Q: What does LAK on r²SCAN geometries give for a Ga atom (bonded to 4 O; 3.51 Å from the defect) at interstitial H (charge -1; as H on metal; nearest metals Zn at 1.7 Å, In at 2.1 Å, Zn at 2.9 Å, In at 2.9 Å and Ga at 3.3 Å) in low-density a-InGaZnO₄ (ρ = 4.75 g/cm³) (remark: such values missed their lab check; a learned potential made the glass; usually not the lowest form at this charge)?
A: The ⁷¹Ga NMR quadrupolar coupling parameter C_Q is 18.4 MHz.